{"formula": "Ge3SiO8", "sg": "P3221", "xc": "HSE06, on r2SCAN's cells", "HSE06 gap's slope with the logarithm of the volume [eV]": -1.90, "HSE06 gap's slope with pressure [meV per GPa]": 45.8}